Calculated properties

(010)-oriented HfZrCu3 surface in Cmcm, no. 63, 12.6-Å-thick slab
functional: r²SCAN
E_surf: 1.85 J/m2

(11-20)-oriented LaNi2In surface in P63/mmc, no. 194, 11.0-Å-thick slab
functional: GAM
remark: doubtful: it includes the strain energy of another functional's geometry
E_surf: 1.20 J/m2

(110)-oriented Ta3Pt4 surface in I4/mmm, no. 139, 4.7-Å-thick slab
functional: r2SCAN+SOC
remark: doubtful: it includes the strain energy of another functional's geometry
E_surf: 1.96 J/m2

(100)-oriented LaAuZn2In surface in I-4m2, no. 119, 4.4-Å-thick slab
functional: r2SCAN+D4+SOC
remark: doubtful: it includes the strain energy of another functional's geometry
E_surf: 1.08 J/m2

(100)-oriented SrPdIn4 surface in P21/m, no. 11, 8.8-Å-thick slab
functional: PBEsol
E_surf: 0.87 J/m2

(010)-oriented CaBiS2Br surface in C2/m, no. 12, 4.0-Å-thick slab
functional: PBEsol
E_surf: 0.33 J/m2

(101)-oriented SrNi4Ga2 surface in I4/mcm, no. 140, 13.1-Å-thick slab
functional: r2SCAN+rVV10
E_surf: 1.54 J/m2

(010)-oriented IrRh2In3 surface in Cmmm, no. 65, 6.6-Å-thick slab
functional: r²SCAN
E_surf: 1.38 J/m2